Computed values

Calculations on a Ga atom (bonded to 4 O; 3.73 Å from the defect) at interstitial H (charge -1; as a hydroxyl; nearest metals Ga at 2.5 Å, Zn at 2.5 Å, In at 2.7 Å, Zn at 3.0 Å and In at 3.1 Å) in amorphous InGaZnO4 of low density (5.24 g/cm³) with HSE06 on r2SCAN geometries (remark: such values missed their lab check; a learned potential made the glass; it may ionize in a larger cell; metals trap two of the electrons, and in HSE06 such forms are almost never as stable as charge +1; includes a lasting rearrangement of the glass) yield a NQCC C_Q for Ga-71 of 15.1 MHz.